| Compound | Space group | Method | Bulk elastic modulus [GPa] | experimental value |
|---|---|---|---|---|
| BiIn2Sr | P4/mmm | DFT-r2SCAN | 35 | - |
| VScN2 | I4_1/amd | DFT-r2SCAN | 237 | - |
| Ta2NbO8 | C2/m | DFT-r2SCAN | 194 | - |
| Br3F5 | Cm | r2SCAN+rVV10 | 19 | - |
| VMg3O4 | Cmmm | DFT-r2SCAN | 172 | - |
| KTiC2N4 | P-3m1 | DFT-r2SCAN | 77 | - |
| Pd13As2 | P-1 | DFT-r2SCAN | 158 | - |
| NaCl-type calcium monoselenide | - | DFT-r2SCAN | 52 | bulk modulus = 52 GPa (298 K, isothermal) |